First-principles data

With hybrid DFT (HSE06), we obtain for the (001) surface of Mo2VO6 (P42/mnm) (4.2 Å film) a largest spin moment on one atom of 2.150 μB.

Calculations on the (010) surface of Ba2BiSbO6 (C2/m) (6.0 Å film) with HISS yield a theoretical smallest direct gap of 4.381 eV.

Calculations on the (110) surface plane of CrB-type YGe (t_film = 3.9 Å) with HSE12s+SOC (remark: doubtful: it includes the strain energy of another functional's geometry) yield a surface energy of 1.67 J/m².

With hybrid DFT (HSE06), we obtain for O substituting for Cl in Ba2NCl (R-3m) (25% O) a theoretical gap between filled and empty levels of 1.343 eV and a net spin moment of the cell of 1 μB.

With HISS, we obtain for the (100) surface plane of ZrGaSe (P4/nmm) (t_film = 9.1 Å) (remark: doubtful: it includes the strain energy of another functional's geometry) a surface energy of 1.52 J/m².

Calculations on a neutral selenium-site vacancy (site 1 of 7) in Cd6HgSe7 (R3m) (42-atom supercell) with r²SCAN+D3(BJ) yield a theoretical widest gap near the Fermi level of 0.887 eV and a theoretical gap between filled and empty levels of 0.887 eV.

With hybrid DFT (HSE06), we obtain for the (010) surface plane of La3ScO6 (Amm2) (t_film = 14.0 Å) an electron affinity of 1.53 eV.

Calculations on TiWAl6 (C2/m) with DFT (LDA) yield a density of states within about 0.4 eV of the Fermi level of 0.305 states/eV per atom.